Calculated properties

| formula | case | functional | remark | result |
|---|---|---|---|---|
| β-Si₃N₄(0001) slab terminated by 6.0 NH₂ and 6.0 NH per square nanometer of surface | N atom (bonded to H, and to N of the surface; accepting 2 H bonds from N) of intact adsorbed NH, coverage 0.67 per nm² | PBEsol ΔSCF on r²SCAN+rVV10 geometries | its lab check passed, but had no case like this; at best metastable, as a reacted form is lower | core-level N 1s binding energy (from the vacuum level of the adsorbate-free surface, calibrated to one measured line) 401.67 eV; core-level N 1s binding-energy shift (relative to the substrate's own line) 1.12 eV |
| AlN(10-10), with one NH2 on each top Al and one H on each top N | surface N atom (bonded to 3 Al, and to Al of the adsorbate; 1.7 Å below the adsorbate-free surface's top heavy atom) beside the adsorbed product of the step N-AlEt2* + NH3 → N-AlEt(NH2)* + C2H6 (earlier: AlEt3 monomer binds at N-H and loses Et as C2H6), coverage 1.08 per nm² | HSE06 ΔSCF on r²SCAN+rVV10 geometries | its lab check passed, but had no case like this; the product may have lower forms | core-level N 1s binding energy (from the vacuum level of the adsorbate-free surface, calibrated to one measured line) 401.00 eV; core-level N 1s binding-energy shift (relative to the substrate's own line) 0.06 eV |
| Ir(111), with a quarter layer of O in fcc hollows (2×2) | N atom (bonded to 2 C, and to Ir of the surface) of intact adsorbed pyridine, coverage 0.98 per nm² | r²SCAN ΔSCF on r²SCAN+rVV10 geometries | its lab check passed, but had no case like this; at best metastable, as a reacted form is lower | core-level N 1s binding energy (from the Fermi level, calibrated to one measured line) 399.40 eV |
| Al₂O₃(0001) (α phase, clean surface) | N atom (bonded to 2 C, and to Al of the surface) of intact adsorbed pyridine, coverage 0.73 per nm² | HSE06 ΔSCF on r²SCAN+rVV10 geometries | less sure, as electrons probably drifted into a level that the hole pulls down | core-level N 1s binding energy (from the vacuum level of the adsorbate-free surface, calibrated to one measured line) 406.04 eV |